First-principles data

[PBEsol] TiPtPd2 (P4/mmm), with the lattice vectors of HfPtPd2: electrical resistivity at 300 K = 15.1 uOhm cm
[PBEsol] Cu7Ge (Fm-3m), +2.25% shear strain between [110] and [001]: electrical resistivity at 300 K = 6.0 uOhm cm
[PBEsol] Ti2CS (R3m), with the lattice vectors of Hf2CS (remark: doubtful): electrical resistivity at 300 K = 57.4 uOhm cm; vs expt.: unstrained Ti2CS (MAX phase, P63/mmc): resistivity 52 μΩ cm (300 K, residual resistivity ratio 2.3)
[PBEsol] Nb4CN3 (P2/m): electrical resistivity at 300 K = 17.9 uOhm cm
[r2SCAN] TiHfCAs (P6_3mc), with the lattice vectors of TiNbCAs: electrical resistivity at 300 K = 37.3 uOhm cm
[PBEsol] TiAg2Zn (I4/mmm): electrical resistivity at 300 K = 26.3 uOhm cm
[r2SCAN] TaWTi (Amm2): electrical resistivity at 300 K = 25.6 uOhm cm
[PBEsol] Ba2AuSi (R3m): electrical resistivity at 300 K = 77.6 uOhm cm
[r2SCAN] ScRuPtSn (I-4m2): electrical resistivity at 300 K = 11.9 uOhm cm
[PBEsol] Pt3Pd (Cmmm), on the lattice of Pt3Cu: electrical resistivity at 300 K = 7.1 uOhm cm
[r2SCAN] ScPd5As (P4/mmm): electrical resistivity at 300 K = 17.1 uOhm cm
[PBEsol] Ta3Pd2 (I4/mmm): electrical resistivity at 300 K = 19.5 uOhm cm